Calculated properties

According to HSEsol, ZrTa$_3$Si$_3$Ge (Pm, monoclinic) has a calculated band-gap energy of 0.00 eV.